Computed values

Within PBEsol, Pca2₁ ZrO2 with Y on 6.25% and Nb on 6.25% of the cation sites ((001) film, +2% epitaxial strain, one Zr28Y2Nb2O64 SQS supercell) (remark: not checked against measurements) is found to have a lattice constant a of 5.367 Å, a lattice constant b of 5.160 Å and a lattice constant c of 5.021 Å.
Within r2SCAN, an O atom (bonded to 1 In, 2 Ga and 1 Zn; 3.52 Å from the defect) at interstitial H (charge +1; as a hydroxyl; nearest metals Zn at 2.5 Å, Ga at 2.5 Å, In at 2.6 Å, Ga at 2.7 Å and In at 2.8 Å) in amorphous multicomponent oxide with In, Ga and Zn cations in a mole ratio of 2:1:1 (remark: such values missed their lab check; a learned potential made the glass) is found to have a quadrupole coupling C_Q of ¹⁷O of -3.75 MHz and a field-gradient asymmetry η of 0.61.
Brittle cleavage parallel to the (210) crystallographic plane of TiN in Fm-3m (cleavage across an interplanar gap of 0.95 Å, exposing Ti and N atoms on each side) was studied in r2SCAN+rVV10 on r2SCAN geometries (remark: not checked against measurements; r2SCAN probably overstates the clean faces' magnetism), where its relaxed work of separation (both faces together, in the 1×1 cell) equals 5.18 J/m², its rigid work of separation (both faces together, unrelaxed) equals 6.25 J/m² and its peak traction (in rigid separation, estimated at r2SCAN's peak opening) equals 42.8 GPa.
the aqueous equilibrium [Cr(NH3)3(H2O)3]³⁺ + NH3 ⇌ [Cr(NH3)4(H2O)2]³⁺ + H2O was studied in PBE0-D3(BJ)/SMD//B3LYP-D4 with no outer waters (remark: the same calculation in ωB97M-V/SMD missed its lab check; the method's mean absolute error on like measurements is 8.8 log units), where its log10 of the binding constant at 25 °C equals 7.2.
Within HSE06, N on O's site in amorphous In-Ga-Zn oxide (In:Ga:Zn = 2:2:1) (at an O site originally bonded to Ga at 1.83 Å, Zn at 1.99 Å, In at 2.18 Å) (remark: a learned potential made the glass; not checked against measurements, and a related check on crystals missed; a single hole may be bound too weakly; one site in one model) is found to have a transition level below conduction band (+1/0) of 0.85 eV, a transition level below conduction band (0/-1) of 0.73 eV, a transition level above valence band (+1/0) of 1.57 eV and a transition level above valence band (0/-1) of 1.68 eV.
The initial uptake of HfCl4 after the inhibitor benzaldehyde (100 Pa; a full layer wherever it stays) on bare ruthenium(0001) versus amorphous HfO2, OH coverage 6.7 nm⁻² (precursor pressure at the surface 10 Pa) was studied in transition-state theory on rev-vdW-DF2//r2SCAN+rVV10 (no better than guessing on published processes) (remark: this method missed its lab check on sticking probabilities; first steps on ideal surfaces, not a film's selectivity; one patch of a glass that a learned potential made; the limits are for a further step that takes 1 s or no time; this approach missed its lab check on selectivity; uptake on HfO2 may be too high; uptake on Ru(0001) may be too high), where its lower limit of log10 of the uptake rate on Ru(0001) over that on HfO2 (250 °C) equals -8.2, its lower limit of log10 of the uptake rate on Ru(0001) over that on HfO2 (350 °C) equals -9.6, its upper limit of log10 of the uptake rate on Ru(0001) over that on HfO2 (250 °C) equals -6.1 and its upper limit of log10 of the uptake rate on Ru(0001) over that on HfO2 (350 °C) equals -5.9.
The etch step (*Ge)(*Si)(*SiF)SiF + F2(g) → (*Ge)(*Si)SiF2 + *SiF2 (F2 breaking the Si-Si dimer bond; Ge in place of one of the site's Si neighbours) on dimer-reconstructed Si(100)-(2×1) surface with each dimer atom capped by one F (periodic surface cell, 1.18 nm² in area) was studied in ωB97M-V//r2SCAN+rVV10 (remark: not checked against measurements), where its reaction energy (from the separated reactants to the product) equals -8.65 eV.
A Cl atom (bonded to Ta) of intact adsorbed TaCl5 on OH-terminated amorphous Al2O3 (7.2 OH nm⁻²) (surface concentration Γ = 0.90 nm⁻²) was studied in r2SCAN+rVV10 (remark: one small patch, and a learned potential made the glass; the surface is metastable, as it has a lower form; a bond of the surface opens), where its bond length Cl-Ta equals 2.37 Å and its height above the adsorbate-free surface's top heavy atom equals 1.9 Å.
the aqueous cleavage of the Ti-N bond of Ti(OH)3-NHTi(OH)3 (a cluster model of the oxidised surface of a nitride of Ti) by NH3 (3 further explicit waters, etchant at 1 mol/L, a path on which the metal first binds the new group) was studied in ωB97M-V/SMD//B3LYP-D4 (remark: this method missed its lab check; the metal has fewer neighbors than in many solids, so may react far more easily than its film; the metal may hold too few waters; ωB97M-V's barriers on metals are below measured ones; forms with a further bridge, which can be much lower, were left out), where its Gibbs energy barrier at 25 °C (largest rise from the reactants or any minimum reached first) equals 47.0 kJ/mol and its log10 of the Eyring rate per bond in s⁻¹ (25 °C, 1 mol/L of etchant) equals 4.6.
gaseous BH2Me was studied in PBE0-D3(BJ), where its B-H distance (centre to ligand) equals 1.198 Å, its B-C distance (centre to ligand) equals 1.548 Å, its intrinsic atomic orbital charge on the central B equals 0.08 e and its Bader charge on the central B equals 1.94 e.
Mg on Si's site next to a vacancy of N in beta-Si3N4 in P63/m (charge -2, spin 1/2, on the N site with 3 Si at a mean 1.73 Å, about Cs symmetry, nucleus: N with 2 Si at 1.66 Å and 1 Mg at 2.00 Å, 3.05 Å from the atom with the most spin) was studied in r2SCAN on HSE06 geometries (remark: the sign means little, as η is near 1), where its quadrupole coupling eQVzz/h of ¹⁴N equals -1.49 MHz.
gaseous InMe2(OCH2CF3) (name: dimethyl(2,2,2-trifluoroethoxo)indium) was studied in binary-encounter-Bethe (BEB) theory on Hartree-Fock orbitals with an ωB97M-V threshold (remark: not checked against measurements), where its total electron-impact ionization cross section at 10 eV equals 0.0638 Å², its total electron-impact ionization cross section at 12 eV equals 0.421 Å², its total electron-impact ionization cross section at 15 eV equals 1.35 Å², its total electron-impact ionization cross section at 20 eV equals 4.24 Å², its total electron-impact ionization cross section at 30 eV equals 9.44 Å² and its total electron-impact ionization cross section at 50 eV equals 14.9 Å².
Within rev-vdW-DF2//r2SCAN+rVV10, Si0.5Ge0.5(100), with OH on each dimer's Si and H on its Ge, on alternate sides of the row, after replacing 2.4 OH per nm² by F (periodic surface cell, 1.23 nm² in area) (remark: one random arrangement of the alloy; r2SCAN+rVV10 missed its lab check on level shifts) is found to have a shift of the vacuum level from the unmodified surface (against the potential deep in the slab) of 0.67 eV.
ZnEt2 adsorbed on amorphous InGaZnO4 with 6.9 OH per nm² (coverage 0.43 × 10¹⁴ cm⁻², molecular state) was studied in ωB97M-V//r2SCAN+rVV10 (remark: not checked against measurements; one small patch, and a learned potential made the glass; the surface is metastable, as it has a lower form), where its adsorption energy (negative if bound) equals -1.26 eV.
Within r2SCAN, an O atom (bonded to 1 Ga and 3 Zn; 3.46 Å from the defect) at an O vacancy holding one H (charge -1; as H on metal; the missing O was bonded to 1 Ga and 3 Zn; nearest metals Ga at 1.5 Å, Zn at 1.7 Å, Zn at 1.8 Å, Zn at 2.0 Å and Ga at 3.3 Å) in amorphous Ga-Zn oxide (Ga:Zn = 1:1) (remark: not checked against measurements; a learned potential made the glass; metals trap two of the electrons, and in HSE06 such forms are almost never as stable as charge +1; without the cell's charged background, about 0.2 eV higher per unit of positive charge; with the core hole its sign may differ) is found to have an initial-state O 1s binding-energy shift (relative to its element's mean in the defect-free film) of 0.19 eV and an initial-state O 1s binding-energy shift (relative to the same atom without the defect) of 0.04 eV.
Within scalar-relativistic r2SCAN, the isolated neutral Na–Nb diatomic system (lowest potential curve found, separated-atom asymptote set to zero) (remark: not checked against measurements) is found to have an interaction energy (0.2 Å apart) of 8528.9 eV, an interaction energy (0.25 Å apart) of 5297.7 eV, an interaction energy (0.3 Å apart) of 3450.7 eV, an interaction energy (0.35 Å apart) of 2357.6 eV, an interaction energy (0.4 Å apart) of 1681.8 eV and an interaction energy (0.45 Å apart) of 1239.0 eV.
the N-for-O substitution in amorphous In-Zn oxide with 1 In to every 1 Zn (site: O, original neighbors: Zn 1.92 Å, Zn 1.96 Å, Zn 2.04 Å, In 2.21 Å, Fermi level: CBM, reference states: ½N2 and ½O2) was studied in r2SCAN (remark: a learned potential made the glass; not checked against measurements, and a related check on crystals missed; a single hole may be bound too weakly; one site in one model), where its formation energy (charge 0) equals 4.53 eV.
gaseous SeF5 (name: selenium pentafluoride) was studied in ωB97M-V without VV10//ωB97X-D3(BJ) (remark: not checked against measurements), where its mean static electronic polarizability equals 5.53 Å³.
Within optB88-vdW//rev-vdW-DF2, an adlayer of atomic C on Si/Ti-terminated Ti5Si3(0001) (1.44 nm² cell) (remark: not checked against measurements; the program warned about an electronic state) is found to have a mean formation energy per adsorbate (0.7 per nm², against CH4(g) and H2(g)) of -1.41 eV.
NH2/NiSi(111), Ni/Si-terminated surface (slab area 1.16 × 10⁻¹⁴ cm² per cell) was studied in optB88-vdW//rev-vdW-DF2 (remark: not checked against measurements; the surface itself rearranges; at best metastable in rev-vdW-DF2), where its mean formation energy per adsorbate (13.8 per nm², against NH3(g) and H2(g)) equals -0.34 eV.
Within RPBE ΔSCF on r2SCAN+rVV10 geometries, a Cl atom (bonded to Al, and to Ru of the surface; one of 2 alike) of intact adsorbed AlCl3 on adsorbate-free Ru(0001) (surface concentration Γ = 0.99 nm⁻²) (remark: not checked against measurements; at best metastable, as a reacted form is lower) is found to have a core-level Cl 2p3/2 binding-energy shift (relative to Cl bonded to Al in gaseous AlCl3, after adding the adsorbate-free surface's work function) of -2.82 eV.
The Sn_Si–N_O pair in α-quartz SiO2 in P3221 (charge -1, C1 symmetry, atom: the defect's N, with 1 Si and 1 Sn as neighbours) was studied in PBEsol at r2SCAN's lattice, where its single-atom (Einstein) wavenumber (stiffest axis, with all other atoms held) equals 964 cm-1.
Within HSE06 on r2SCAN geometries, an O atom (bonded to 1 In and 3 Zn; 3.29 Å from the defect) at an O vacancy (charge +2; the missing O was bonded to 2 In and 2 Zn; nearest metals In at 2.2 Å, Zn at 2.5 Å, Zn at 2.5 Å, In at 2.7 Å and In at 3.2 Å) in amorphous In-Zn oxide (In:Zn = 1:3) (remark: such values missed their lab check; a learned potential made the glass; the sign means little, as η is near 1) is found to have a quadrupole coupling C_Q of ¹⁷O of -4.58 MHz.
polar orthorhombic (Pca21) Hf0.5Zr0.5O2 with Gd on 6.25% of the cation sites and compensating vacancies on 1.56% of the O sites ((111) film, -1% epitaxial strain, one Hf15Zr15Gd2O63 SQS supercell) was studied in PBEsol (remark: not checked against measurements), where its lattice constant a equals 5.230 Å, its lattice constant b equals 5.038 Å and its lattice constant c equals 5.081 Å.
the gas-phase reaction [SrBr2]2 → 2 SrBr2 was studied in a collision-limit estimate on r2SCAN-D4//PBE0-D3(BJ) (remark: not checked against measurements), where its log10 of an upper bound on the high-pressure rate constant in s⁻¹ (200 °C) equals -5.4, its log10 of an upper bound on the high-pressure rate constant in s⁻¹ (300 °C) equals -1.1 and its log10 of an upper bound on the high-pressure rate constant in s⁻¹ (400 °C) equals 1.9.
An F atom (bonded to Si; one of 4 alike) of gaseous silicon tetrafluoride (SiF4) (isolated molecule) was studied in HSE06 ΔSCF on r2SCAN+rVV10 geometries, where its core-level F 1s binding energy (from the vacuum level, calibrated to one measured line) equals 694.55 eV and its core-level F 1s binding-energy shift (relative to F bonded to H in gaseous HF) equals 0.24 eV.
Within a collision-limit estimate on PBE0-D3(BJ), the gas-phase reaction VCl3(NiPr2) → VCl3 + NiPr2 (remark: not checked against measurements) is found to have a log10 of an upper bound on the high-pressure rate constant in s⁻¹ (200 °C) of -8.6, a log10 of an upper bound on the high-pressure rate constant in s⁻¹ (300 °C) of -3.6 and a log10 of an upper bound on the high-pressure rate constant in s⁻¹ (400 °C) of -0.1.
a free-standing (010) film of 2 cation layers cut from polar orthorhombic (Pca21) ZrO2 (polar axis c, with 2 × (O replaced by 2 F) on each face per 27 Å² cell) was studied in LDA on r2SCAN+rVV10 geometries (remark: not checked against measurements; the film left that phase as it relaxed, and what it became depends on the search), where its excess energy per surface area (mean of both faces, relative to the crystal and free HF and H2O at 0 K) equals -1.488 J/m², its energy relative to the bulk monoclinic (P21/c) phase and free HF and H2O at 0 K equals -1205.2 meV per cation and its magnitude of the difference between its faces' vacuum levels equals 0.00 eV.
Within rev-vdW-DF2, interstitial W inside the layer in free-standing monolayer 2H-WS2 (remark: the same atoms are lower as another defect; such values missed their lab check) is found to have a transition level above valence band (+1/0) of -0.03 eV, a transition level below conduction band (+1/0) of 1.90 eV, a transition level relative to the vacuum level (+1/0) of -5.96 eV, a transition level above valence band (0/-1) of 2.15 eV, a transition level below conduction band (0/-1) of -0.29 eV and a transition level relative to the vacuum level (0/-1) of -3.78 eV.
Vac_O in baddeleyite-type HfO2 (charge +1, spin 1/2, on the O site with 3 Hf at a mean 2.08 Å, about C1 symmetry, nucleus: O with 3 Hf at 2.05 to 2.11 Å, 3.65 Å from the atom with the most spin) was studied in DD-PBE0 on HSE06 geometries, where its isotropic ¹⁷O hyperfine coupling a equals -10.0 MHz, its axial ¹⁷O hyperfine coupling b (A∥ = a + 2b) equals -3.00 MHz, its quadrupole coupling eQVzz/h of ¹⁷O equals 0.73 MHz and its net spin on the atom (in its Voronoi cell) equals 0.043 electrons.
the isolated neutral He–S diatomic system (lowest potential curve found, separated-atom asymptote set to zero) was studied in scalar-relativistic LDA (remark: not checked against measurements), where its interaction energy (1.2 Å apart) equals 2.166 eV, its interaction energy (1.3 Å apart) equals 1.482 eV, its interaction energy (1.4 Å apart) equals 1.154 eV, its interaction energy (1.5 Å apart) equals 1.021 eV, its interaction energy (1.6 Å apart) equals 0.993 eV and its interaction energy (1.8 Å apart) equals 0.752 eV.
the second intermediate in the aqueous cleavage of the Si-O bond of Si(OH)3-OH by H3PO4 (3 further explicit waters, etchant at 1 mol/L, associative path; at this point: adduct) was studied in B3LYP-D4/C-PCM, where its Si-O distance (bond to the leaving group) equals 2.067 Å.